First-principles data

rev-vdW-DF2 predicts that PtMoSe4 in P2/m has an a of 5.468 Å, a b of 3.541 Å, a c lattice constant of 6.569 Å, a mass density of 7.927 g/cm^3, a mean nearest-neighbour distance of 2.543 Å and an angle between the a and c axes of the conventional cell of 91.28 °.